Compound	Case	Functional	Kinetic energy of the SiF along the normal (at 10.3 fs) [eV]	Kinetic energy of the SiF along the normal (at 19.3 fs) [eV]	Kinetic energy of the SiF along the normal (at 32.8 fs) [eV]	Kinetic energy of the SiF along the normal (at 49.3 fs) [eV]	Kinetic energy of the SiF along the normal (at 68.8 fs) [eV]	Kinetic energy of the SiF along the normal (at 92.8 fs) [eV]
Si(111):H (1 H per top Si) after H → F exchange at 0.9 sites/nm²	recoil ejection of SiF from the surface, 8.119 eV of recoil energy imparted along the outward normal to the entire SiF moiety, attached via 3 Si–Si bonds with its Si lying 1.63 Å beneath the topmost atom, 1.15 nm² simulation cell, 0 K, single run	r2SCAN molecular dynamics	6.93	4.92	2.72	1.87	1.29	0.87